magnesium cadmium selenide MgCd2Se3 [Imm2] by r2SCAN+rVV10 -> formation energy per atom -0.97 eV/atom